DFT results

| Crystal | System | Theory | Remark | Transition level above valence band of 4H-SiC (+1/0) [eV] | Transition level above valence band of 4H-SiC (0/-2) [eV] |
|---|---|---|---|---|---|
| C_3≡N configuration, N substituting for the dangling-bond Si, near the SiO₂/4H-SiC(112̄0) interface | distance 0.8 Å from interface 2 into 4H-SiC | TASK | one site in one model; the same calculation in HSE06 missed its lab check | 0.71 | 2.85 |